With r2SCAN+rVV10, we obtain for ordered InSe0.75S0.25 [No. 160] (remark: doubtful: the cell and its end members may not have kept one structure) an energy relative to the composition-weighted average of InSe and InS in their R3m forms of 4.563 meV/atom.